DFT results

| Compound | Space group | Case | Theory | Computed band gap [eV] |
|---|---|---|---|---|
| Hf₇NbIn₄ | Cm | - | HSEsol | 0.00 |
| TiTaNb₂C₃(112̄0) surface | R3m | 7.8 Å thick layer | HSE | 0.00 |
| Ba2PtAs2 | C2/m | (010) surface, 4.3 Å film | vdW-DF3-opt1 | 0.32 |
| Bi₄Te₂S | C2/m | - | HSE06+D3(BJ) | 0.00 |
| IrNiCu2 | P4mm | (110) surface, 3.7 Å film | HSE12s | 0.00 |
| La₃Rh₂NiSn₃ | P6̄2m | - | HSE | 0.00 |
| Hf2Ni4ZnAl | P-3m1 | (11-20) surface, 10.1 Å film | HSE03 | 0.00 |
| Pb₅Se₄Te(110) surface | I4/mmm | 12.4 Å thick layer | HISS | 1.51 |